Simulation summary

r2SCAN+rVV10 on r2SCAN geometries run on ruthenium (space group P63/mmc), decohesion at a (0001) layer of molybdenum atoms substituting for ruthenium, 3.95 Mo atoms/nm² (1 per 4 primitive surface cells), charge-neutral supercell, cleaved between atomic layers 2.13 Å apart (remark: the same calculation in r2SCAN missed its lab check) finished: segregation energy per Mo atom from the bulk to the relaxed fracture surface (negative for an embrittler) = 0.05 eV, relative change in relaxed W_sep vs. the pure crystal = 0.5 %
r2SCAN+rVV10 on r2SCAN geometries run on Cu (space group Fm-3m), cleavage through a sheet of Mo on Cu sites in the (100) plane, 3.92 Mo per nm² or 1 per 4 primitive cells of the plane, neutral cell, cut between atomic planes 1.79 Å apart (remark: the same calculation in r2SCAN missed its lab check) finished: segregation energy per Mo atom from the bulk to the relaxed fracture surface (negative for an embrittler) = 0.30 eV, relative change in relaxed W_sep vs. the pure crystal = 4.7 %